Computed values

MoW$_2$ [No. 12], tantalum replacing tungsten (next to 6 Mo and 2 W), 1 in 16
functional: r2SCAN
electronic density of states near the Fermi level (within about 0.4 eV): 0.441 states/eV per atom

ordered pyrite sodium superoxide, (110) surface plane, 7.7 Å film
functional: MGGAC
electron affinity: 3.2 eV